Simulation summary

crystal & symmetry & case & method & remark & result \\
\hline
alpha-Al$_2$O$_3$ & R$\bar{3}$c, no. 167 & pair made of substitutional Si on the Al site and substitutional Zn on the Al site, charge +1, spin 1/2, about C1 symmetry, nucleus: O with 3 Al at 1.87 to 1.95 Å and 1 Zn at 1.92 Å, 3.91 Å from the atom with the most spin & HSE06 & - & isotropic ¹⁷O hyperfine coupling a -23.7 MHz; axial ¹⁷O hyperfine coupling b (A∥ = a + 2b) -29.9 MHz; quadrupole coupling eQVzz/h of ¹⁷O -4.44 MHz; field-gradient asymmetry η 0.74; net spin on the atom (in its Voronoi cell) 0.174 electrons; net s spin on the atom (in its PAW sphere) 0.004 electrons \\
baddeleyite (ZrO$_2$) & - & substitutional Ru on the Zr site, charge -3, spin 1/2, about C1 symmetry, nucleus: O with 2 Zr at 1.92 to 2.00 Å, 2.89 Å from the atom with the most spin & HSE06 & this charge is never the stable one & isotropic ¹⁷O hyperfine coupling a -1.98 MHz; axial ¹⁷O hyperfine coupling b (A∥ = a + 2b) -0.63 MHz; net spin on the atom (in its Voronoi cell) 0.004 electrons; net p spin on the atom (in its PAW sphere) 0.001 electrons \\
monoclinic HfO2 & P21/c & Br on O's site, charge +2, spin 1/2, on the O site with 3 Hf at a mean 2.08 Å, about C1 symmetry, nucleus: O with 3 Hf at 2.08 to 2.14 Å, 5.29 Å from the atom with the most spin & DD-PBE0 on HSE06 geometries & this charge is never the stable one & isotropic ¹⁷O hyperfine coupling a -5.18 MHz; axial ¹⁷O hyperfine coupling b (A∥ = a + 2b) -3.94 MHz; quadrupole coupling eQVzz/h of ¹⁷O 2.23 MHz; net spin on the atom (in its Voronoi cell) 0.025 electrons \\
HfZrO4 & Pc & Ta on Hf's site, polar orthorhombic phase, Hf and Zr in alternate (001) planes, charge -2, spin 1/2, about C1 symmetry, nucleus: O with 2 Zr at 2.03 to 2.12 Å and 1 Ta at 2.06 Å, 2.06 Å from the atom with the most spin & r2SCAN on HSE06 geometries & this charge is never the stable one; in a test radical the isotropic part was over 25% off the all-electron value & isotropic ¹⁷O hyperfine coupling a -5.52 MHz; axial ¹⁷O hyperfine coupling b (A∥ = a + 2b) -5.23 MHz \\